InBiSr2O6 (P2_1/c), (001) surface, against: water
functional: band alignment in G0W0 (on r2SCAN's bands)
remark: from the mean of two faces 1.6 eV apart; about 1.5 eV less on a face of like energy
G₀W₀ band-edge margin for HER at pH 7: 0.09 eV
min(HER margin, OER margin) at pH = 7 (G0W0, lowest-energy facet): 0.09 eV

Ti8N7 (Fm-3m)
functional: r2SCAN
elastic shear modulus: 153 GPa
modulus of elasticity: 385 GPa

TiVMnFe (F-43m), (211) surface
functional: r2SCAN
γ_surf: 2.40 J/m^2

Zn2TeSe (R3m)
functional: HSE06+D3
net spin moment: 0.00 μB per atom

KNbTeO6 (P41)
functional: r2SCAN
average volume per atom: 15.1 A^3/atom

marcasite-type ruthenium diphosphide
functional: r2SCAN
net spin moment: 0.00 μB per atom

Mo3Al2Sr3O6N6 (Ia-3)
functional: r2SCAN
average volume per atom: 13.2 A^3/atom

Ta3Y8PbO21 (C2), (111) surface
functional: r2SCAN
remark: may be polar
γ_surf: 1.24 J/m^2

Zn3K2H8 (P4bm)
functional: r2SCAN
density: 2.66 g/cc
energy above the convex hull of competing phases: 36 meV atom⁻¹
cohesive energy (E_coh): 2.06 eV atom⁻¹

WGa2Zn3Li6S12 (P222), point defect Cu_i
functional: r2SCAN
remark: may include the filling of a band
Cu–host binding energy for a single guest atom: -0.08 eV

Mg3Ni2Ge (Fd-3m), (111) surface, slab: large
functional: r2SCAN
adsorption energy E_ads of Cl at the r2SCAN level: -2.52 eV
OH adsorption energy using the regularized-restored SCAN (r²SCAN) functional: -2.11 eV
E_ads(Cl) − E_ads(OH) (r²SCAN): -0.42 eV

chalcopyrite beryllium silicon nitride, point defect F_i
functional: the study of a defect (r2SCAN, against HSE06's band edges)
defect formation energy E_f (EF at midgap, most favorable chemical potentials): 6.78 eV
F_i formation energy (EF at midgap, elemental F reference): 2.48 eV

Hf18Si11N31 (P-62m)
functional: r2SCAN
average volume per atom: 11.9 A^3/atom

Sn3Mo4Zr8CaB20 (P-31m)
functional: r2SCAN
average volume per atom: 12.6 A^3/atom

Mg14ScY (F-43m), point defect H_i
functional: r2SCAN
H–host binding energy for a single guest atom: 1.13 eV
relaxation volume of one H interstitial: 0.8 Å3
net cell magnetic moment change ΔM for one added H atom: -0.09 μB

Ca6Ti5O15H4 (Pm), treated as non-magnetic
functional: r2SCAN+U
calculated minimum direct energy gap: 2.88 eV